Relaxed structures from a DFT study of the reaction GaCH3(g) + H* → GaH(CH3)* (insertion in a surface bond) at a surface Sn atom next to Ge on H-covered Ge(001)-2×1

They can include metastable forms and reference structures, such as a clean host or a free molecule. Learned potentials proposed many of the starting structures, and made any amorphous part.

A slab (CGaGe111H51Sn), relaxed in r2SCAN+rVV10 with the first 64 atoms held:
165
Lattice="16.001 0 0 0 16.001 0 0 0 27.5" pbc="T T F"
H 2 0.829 6
H 6 0.829 6
H 10.001 0.829 6
H 14.001 0.829 6
H 2 3.171 6
H 6 3.171 6
H 10.001 3.171 6
H 14.001 3.171 6
H 2 4.829 6
H 6 4.829 6
H 10.001 4.829 6
H 14.001 4.829 6
H 2 7.171 6
H 6 7.171 6
H 10.001 7.171 6
H 14.001 7.171 6
H 2 8.83 6
H 6 8.83 6
H 10.001 8.83 6
H 14.001 8.83 6
H 2 11.172 6
H 6 11.172 6
H 10.001 11.172 6
H 14.001 11.172 6
H 2 12.83 6
H 6 12.83 6
H 10.001 12.83 6
H 14.001 12.83 6
H 2 15.172 6
H 6 15.172 6
H 10.001 15.172 6
H 14.001 15.172 6
Ge 2 2 7
Ge 6 2 7
Ge 10.001 2 7
Ge 14.001 2 7
Ge 2 6 7
Ge 6 6 7
Ge 10.001 6 7
Ge 14.001 6 7
Ge 2 10.001 7
Ge 6 10.001 7
Ge 10.001 10.001 7
Ge 14.001 10.001 7
Ge 2 14.001 7
Ge 6 14.001 7
Ge 10.001 14.001 7
Ge 14.001 14.001 7
Ge 0 2 8.414
Ge 4 2 8.414
Ge 8.001 2 8.414
Ge 12.001 2 8.414
Ge 0 6 8.414
Ge 4 6 8.414
Ge 8.001 6 8.414
Ge 12.001 6 8.414
Ge 0 10.001 8.414
Ge 4 10.001 8.414
Ge 8.001 10.001 8.414
Ge 12.001 10.001 8.414
Ge 0 14.001 8.414
Ge 4 14.001 8.414
Ge 8.001 14.001 8.414
Ge 12.001 14.001 8.414
Ge 4.031 0 9.821
Ge 7.968 0 9.821
Ge 12.035 -0.001 9.818
Ge 15.971 -0.001 9.821
Ge 4.029 3.999 9.82
Ge 7.973 4.002 9.826
Ge 12.029 4.002 9.824
Ge 15.972 4 9.82
Ge 4.033 7.999 9.826
Ge 7.968 8 9.826
Ge 12.026 8 9.828
Ge 15.969 8 9.823
Ge 4.028 12.003 9.817
Ge 7.973 12 9.824
Ge 12.033 12.001 9.821
Ge 15.972 12.002 9.819
Ge 10.004 0 11.14
Ge 2 12.002 11.147
Ge 2 15.999 11.147
Ge 2 4.001 11.15
Ge 10.002 4.012 11.163
Ge 2 8 11.151
Ge 9.994 8 11.163
Ge 10.006 11.996 11.155
Ge 5.998 0 11.318
Ge 5.996 3.994 11.314
Ge 14.003 3.996 11.313
Ge 6.002 7.998 11.329
Ge 13.999 8.001 11.321
Ge 5.995 12.01 11.309
Ge 14.005 12.006 11.312
Ge 14.002 15.999 11.316
Ge 1.999 1.998 12.509
Ge 10.004 1.997 12.506
Ge 2.001 6 12.517
Ge 9.99 6.01 12.547
Ge 2 10.002 12.51
Ge 9.999 9.998 12.53
Ge 2.002 14 12.512
Ge 10.004 14.004 12.506
Ge 5.998 1.997 12.781
Ge 14.002 1.997 12.775
Ge 5.985 5.985 12.783
Ge 14.003 5.993 12.774
Ge 5.988 10.017 12.768
Ge 14.007 10.011 12.772
Ge 5.999 14.004 12.781
Ge 14.004 14.001 12.779
Ge 0.115 1.996 14.066
Ge 3.879 1.997 14.069
Ge 8.122 1.976 14.061
Ge 11.887 1.995 14.064
Ge 8.084 5.922 14.091
Ge 0.114 5.996 14.07
Ge 3.877 5.988 14.087
Ge 11.899 5.994 14.081
Ge 0.118 10.008 14.067
Ge 3.882 10.009 14.07
Ge 11.9 10.012 14.074
Ge 8.091 10.074 14.058
Ge 0.119 14 14.07
Ge 3.883 13.999 14.074
Ge 8.121 14.02 14.063
Ge 11.885 14.004 14.066
Ge 0.752 -0.001 15.331
Ge 3.247 -0.001 15.332
Ge 11.252 -0.001 15.331
Ge 8.76 3.944 15.34
Ge 0.742 3.994 15.329
Ge 3.235 3.986 15.341
Ge 11.255 3.988 15.333
Ge 0.738 8.002 15.327
Ge 3.236 8.006 15.318
Ge 0.754 12.002 15.334
Ge 3.249 12.002 15.341
Ge 8.75 12.041 15.33
Ge 11.246 12.01 15.333
Ge 8.758 15.999 15.331
Ge 11.42 8.006 15.388
Sn 8.753 8.012 15.513
H 5.977 5.815 16.527
H 0.214 0 16.772
H 3.782 0.003 16.774
H 8.217 0 16.77
H 11.791 0.001 16.772
H 8.233 3.936 16.782
H 0.201 3.993 16.769
H 3.758 3.965 16.784
H 11.79 3.98 16.776
H 0.216 8.004 16.774
H 12.084 8.01 16.775
H 3.786 8.06 16.768
H 0.212 11.999 16.774
H 3.787 11.997 16.78
H 8.209 12.022 16.768
H 11.781 12.015 16.776
H 7.995 8.218 17.092
C 5.942 6.121 17.58
Ga 5.998 8.14 17.818
H 5.018 5.719 18.006
H 6.785 5.642 18.088

A slab (CGaGe111H51Sn), relaxed in r2SCAN+rVV10 with the first 64 atoms held:
165
Lattice="16.001 0 0 0 16.001 0 0 0 27.5" pbc="T T F"
H 2 0.829 6
H 6 0.829 6
H 10.001 0.829 6
H 14.001 0.829 6
H 2 3.171 6
H 6 3.171 6
H 10.001 3.171 6
H 14.001 3.171 6
H 2 4.829 6
H 6 4.829 6
H 10.001 4.829 6
H 14.001 4.829 6
H 2 7.171 6
H 6 7.171 6
H 10.001 7.171 6
H 14.001 7.171 6
H 2 8.83 6
H 6 8.83 6
H 10.001 8.83 6
H 14.001 8.83 6
H 2 11.172 6
H 6 11.172 6
H 10.001 11.172 6
H 14.001 11.172 6
H 2 12.83 6
H 6 12.83 6
H 10.001 12.83 6
H 14.001 12.83 6
H 2 15.172 6
H 6 15.172 6
H 10.001 15.172 6
H 14.001 15.172 6
Ge 2 2 7
Ge 6 2 7
Ge 10.001 2 7
Ge 14.001 2 7
Ge 2 6 7
Ge 6 6 7
Ge 10.001 6 7
Ge 14.001 6 7
Ge 2 10.001 7
Ge 6 10.001 7
Ge 10.001 10.001 7
Ge 14.001 10.001 7
Ge 2 14.001 7
Ge 6 14.001 7
Ge 10.001 14.001 7
Ge 14.001 14.001 7
Ge 0 2 8.414
Ge 4 2 8.414
Ge 8.001 2 8.414
Ge 12.001 2 8.414
Ge 0 6 8.414
Ge 4 6 8.414
Ge 8.001 6 8.414
Ge 12.001 6 8.414
Ge 0 10.001 8.414
Ge 4 10.001 8.414
Ge 8.001 10.001 8.414
Ge 12.001 10.001 8.414
Ge 0 14.001 8.414
Ge 4 14.001 8.414
Ge 8.001 14.001 8.414
Ge 12.001 14.001 8.414
Ge 4.032 0 9.822
Ge 7.968 0 9.823
Ge 12.035 0 9.819
Ge 15.972 0 9.822
Ge 4.031 3.999 9.82
Ge 7.971 4.002 9.827
Ge 12.027 4 9.82
Ge 15.974 3.998 9.816
Ge 4.033 8 9.827
Ge 7.967 8.001 9.827
Ge 12.024 8 9.828
Ge 15.97 8.001 9.822
Ge 4.032 12.002 9.821
Ge 7.971 11.999 9.827
Ge 12.028 12.002 9.819
Ge 15.974 12.004 9.816
Ge 10.004 -0.001 11.143
Ge 2.001 3.998 11.147
Ge 2.001 12.003 11.146
Ge 2.002 -0.001 11.15
Ge 10.001 4.008 11.16
Ge 2 8.003 11.152
Ge 9.993 8.003 11.165
Ge 10.003 11.993 11.157
Ge 14.003 0 11.316
Ge 5.996 3.997 11.32
Ge 14.003 3.988 11.301
Ge 6.002 8.002 11.334
Ge 13.999 8.001 11.316
Ge 5.996 12.002 11.322
Ge 14.004 12.012 11.301
Ge 5.998 15.999 11.322
Ge 2.001 2 12.513
Ge 10.004 1.997 12.508
Ge 1.998 5.998 12.51
Ge 9.992 6.007 12.539
Ge 2.005 10.007 12.512
Ge 9.991 9.999 12.538
Ge 2.002 14 12.513
Ge 10.003 14.003 12.508
Ge 5.999 1.997 12.785
Ge 14.003 1.998 12.775
Ge 5.987 5.992 12.788
Ge 14.002 5.98 12.751
Ge 5.989 10.009 12.794
Ge 14.004 10.02 12.753
Ge 5.999 14.001 12.787
Ge 14.003 14.002 12.775
Ge 0.105 10.019 14.047
Ge 0.116 1.998 14.069
Ge 3.881 1.999 14.076
Ge 8.123 1.978 14.067
Ge 11.887 1.996 14.065
Ge 8.093 5.927 14.091
Ge 0.102 5.983 14.05
Ge 3.87 5.99 14.084
Ge 11.909 5.984 14.061
Ge 3.877 10.01 14.092
Ge 11.909 10.018 14.059
Ge 8.093 10.074 14.094
Ge 0.117 14.001 14.068
Ge 3.88 13.997 14.079
Ge 8.123 14.018 14.068
Ge 11.887 14.003 14.065
Ge 0.749 -0.001 15.331
Ge 11.256 -0.001 15.331
Ge 8.761 3.95 15.342
Ge 0.743 3.998 15.332
Ge 3.238 3.993 15.346
Ge 11.258 3.992 15.332
Ge 0.684 8.001 15.294
Ge 3.172 8.002 15.3
Ge 0.744 12.002 15.332
Ge 8.76 12.047 15.347
Ge 11.257 12.008 15.332
Ge 3.244 15.999 15.335
Ge 8.762 15.999 15.334
Ge 11.465 8.001 15.357
Ge 3.24 12.004 15.352
Sn 8.811 8.004 15.512
H 0.173 8.001 16.745
H 12.131 8.002 16.743
H 3.776 0.001 16.779
H 8.222 0 16.774
H 11.796 0 16.771
H 0.199 4.006 16.771
H 3.772 3.998 16.787
H 8.227 3.96 16.784
H 11.796 3.991 16.773
H 3.616 8.006 16.781
H 0.193 11.995 16.768
H 3.769 12.004 16.794
H 8.227 12.036 16.788
H 11.801 12.012 16.772
H 0.209 15.999 16.772
H 5.969 5.924 16.925
H 8.277 8.005 17.159
Ga 5.904 8.534 17.211
C 5.852 6.582 17.796
H 4.903 6.326 18.274
H 6.663 6.35 18.492

A slab (CGaGe111H51Sn), relaxed in r2SCAN+rVV10 with the first 64 atoms held:
165
Lattice="16.001 0 0 0 16.001 0 0 0 27.5" pbc="T T F"
H 2 0.829 6
H 6 0.829 6
H 10.001 0.829 6
H 14.001 0.829 6
H 2 3.171 6
H 6 3.171 6
H 10.001 3.171 6
H 14.001 3.171 6
H 2 4.829 6
H 6 4.829 6
H 10.001 4.829 6
H 14.001 4.829 6
H 2 7.171 6
H 6 7.171 6
H 10.001 7.171 6
H 14.001 7.171 6
H 2 8.83 6
H 6 8.83 6
H 10.001 8.83 6
H 14.001 8.83 6
H 2 11.172 6
H 6 11.172 6
H 10.001 11.172 6
H 14.001 11.172 6
H 2 12.83 6
H 6 12.83 6
H 10.001 12.83 6
H 14.001 12.83 6
H 2 15.172 6
H 6 15.172 6
H 10.001 15.172 6
H 14.001 15.172 6
Ge 2 2 7
Ge 6 2 7
Ge 10.001 2 7
Ge 14.001 2 7
Ge 2 6 7
Ge 6 6 7
Ge 10.001 6 7
Ge 14.001 6 7
Ge 2 10.001 7
Ge 6 10.001 7
Ge 10.001 10.001 7
Ge 14.001 10.001 7
Ge 2 14.001 7
Ge 6 14.001 7
Ge 10.001 14.001 7
Ge 14.001 14.001 7
Ge 0 2 8.414
Ge 4 2 8.414
Ge 8.001 2 8.414
Ge 12.001 2 8.414
Ge 0 6 8.414
Ge 4 6 8.414
Ge 8.001 6 8.414
Ge 12.001 6 8.414
Ge 0 10.001 8.414
Ge 4 10.001 8.414
Ge 8.001 10.001 8.414
Ge 12.001 10.001 8.414
Ge 0 14.001 8.414
Ge 4 14.001 8.414
Ge 8.001 14.001 8.414
Ge 12.001 14.001 8.414
Ge 4.029 -0.001 9.818
Ge 7.968 0 9.819
Ge 12.038 -0.001 9.816
Ge 15.973 -0.001 9.819
Ge 4.029 3.999 9.82
Ge 7.975 4.002 9.828
Ge 12.026 4.002 9.827
Ge 15.969 4 9.821
Ge 4.033 8 9.825
Ge 7.969 8.001 9.826
Ge 12.025 8 9.829
Ge 15.967 8 9.823
Ge 4.031 12.003 9.818
Ge 7.975 12 9.825
Ge 12.029 12 9.824
Ge 15.973 12.003 9.819
Ge 2.001 -0.001 11.148
Ge 1.999 4 11.148
Ge 1.999 8.002 11.147
Ge 2.002 12.001 11.146
Ge 10.006 15.996 11.132
Ge 10.001 4.016 11.174
Ge 9.993 8.007 11.165
Ge 10.003 11.983 11.162
Ge 5.998 3.996 11.315
Ge 13.999 3.999 11.318
Ge 6.002 8.007 11.327
Ge 13.998 8.004 11.323
Ge 5.998 12.004 11.311
Ge 14.006 12.005 11.31
Ge 5.995 15.995 11.312
Ge 14.006 15.997 11.314
Ge 2.001 1.999 12.51
Ge 10.007 1.989 12.501
Ge 1.995 6.001 12.51
Ge 2.002 10.002 12.509
Ge 2.002 14 12.511
Ge 10.004 14.001 12.501
Ge 9.985 6.022 12.556
Ge 9.991 9.992 12.551
Ge 5.99 1.991 12.77
Ge 14.009 1.994 12.773
Ge 5.986 5.993 12.777
Ge 13.999 5.997 12.78
Ge 6.005 10.017 12.78
Ge 14.006 10.014 12.773
Ge 6.001 14 12.777
Ge 14.004 14 12.778
Ge 8.114 1.94 14.045
Ge 0.12 1.998 14.07
Ge 3.881 1.998 14.071
Ge 11.893 1.97 14.062
Ge 0.115 6.001 14.071
Ge 3.875 6 14.07
Ge 8.076 5.958 14.104
Ge 11.894 6.026 14.094
Ge 0.119 10.004 14.065
Ge 3.885 10.004 14.064
Ge 8.095 10.02 14.101
Ge 11.907 10.006 14.079
Ge 0.12 14 14.069
Ge 3.884 13.999 14.07
Ge 8.123 14.005 14.058
Ge 11.885 13.997 14.062
Ge 8.743 3.939 15.287
Ge 0.749 3.999 15.33
Ge 3.245 3.999 15.331
Ge 11.253 3.992 15.3
Ge 0.751 8.004 15.327
Ge 3.248 8.005 15.327
Ge 0.754 12 15.33
Ge 3.249 12 15.33
Ge 8.752 12.024 15.32
Ge 11.247 12.006 15.329
Ge 0.753 15.999 15.331
Ge 3.248 15.998 15.331
Ge 8.759 15.98 15.334
Ge 11.25 15.986 15.336
Ge 11.405 8.025 15.423
Sn 8.759 7.973 15.634
H 0.216 -0.001 16.773
H 3.784 0.001 16.774
H 8.222 3.896 16.754
H 11.757 3.949 16.772
H 0.214 3.996 16.772
H 3.778 4 16.774
H 0.217 8.005 16.77
H 3.783 8.003 16.77
H 12.113 8.018 16.789
H 0.216 12 16.772
H 3.785 12 16.773
H 8.223 12.041 16.765
H 11.783 12.022 16.772
H 8.209 15.998 16.77
H 11.793 15.995 16.775
H 8.049 8.154 17.188
Ga 9.929 5.333 17.691
H 9.997 2.934 18.8
C 9.953 3.961 19.168
H 9.049 4.072 19.773
H 10.817 4.135 19.815
